Computed values

When BiSb2Te3 (P-3m1, No. 164) is calculated with r2SCAN+rVV10, the bulk modulus B is 33 GPa. When PdMgTb (P-62m, No. 189) is calculated with DFT (r2SCAN), the bulk modulus B is 76 GPa. We ran r2SCAN+rVV10 on sulvanite-type copper tantalum selenide and found that its bulk modulus B is 41 GPa. We ran DFT (r2SCAN) on ScTi5N6 (C2/m) and found that its bulk modulus B is 281 GPa.